Calculated properties

Crystal  Symmetry  System  Method  Remark  Result
Pb3STeSe  C2/m  +1.2% biaxial strain in the (100) plane  AM05  doubtful  hole effective mass mh* harmonically averaged over directions 0.138 m_e
Cd3S2Te  P63mc  -  hybrid DFT (HSE06)  -  computed band gap 0.8 eV
SiSn  P63/mmc  -  DFT (r2SCAN)  -  volume 22 Å^3/atom
GaInRb2As2O  Cm  -  DFT (r2SCAN)  -  volume 26 Å^3/atom
GaNiMo4S8  F-43m  -  PBEsol+DMFT  -  highest long-lived on-site d-electron moment in the paramagnetic (PM) phase 0.170 Bohr magnetons; highest instantaneous on-site magnetic moment of the d electrons 1.702 Bohr magnetons; m*/m_band 1.207
AlAg5Mn  P4/mmm  -  DFT (PBEsol)  -  theoretical density 8.552 g/cc; mean NN distance 2.658 Å; lattice constant a 4.262 Å; lattice parameter c 6.642 Å; average first-shell bond length around the Ag site 2.865 Å
C16H11N3  P-1  pressure: 2 GPa  M08-SO  -  computed band gap 4.6 eV
La4FeCuCo2Ge8  Cm  at 2.5 GPa  DFT (r2SCAN)  -  lattice constant a 8.580 Å; cell parameter along the b axis 8.419 Å; lattice parameter c 8.690 Å; theoretical density 7.500 g/cc; mean NN distance 2.542 Å; shortest Ge–neighbor distance in the first coordination shell 2.274 Å
PdTa2Sb3  P-4m2  -  BLYP  -  lowest ω_opt(Γ) (< 0 if imaginary) 67.44 1/cm
VAg2BeSe4  I-4  -  DFT (PBEsol)  -  volume 22 Å^3/atom
CF4 (tetrafluoromethane)  Cmc21  pressure: 1 GPa  r²SCAN+rVV10  doubtful  hole effective mass mh* harmonically averaged over directions 7.973 m_e
Sn3Gd  Pm-3m  -  DFT (PBEsol)  not the ground state; without LO-TO splitting  ω_max(Γ) 139 1/cm
Zn2MgSeTe2  P3m1  -  DFT (r2SCAN)  -  volume 28 Å^3/atom
Zn4HgCdTe6  P3m1  -  evGW0@r²SCAN  -  computed band gap 1.4 eV
NbCoNi2Si5  Imm2  -  DFT (r2SCAN)  -  E_form -0.4 eV atom⁻¹
Ca3Mg6BiSb2As3  P31m  -  DFT (r2SCAN)  -  volume 26 Å^3/atom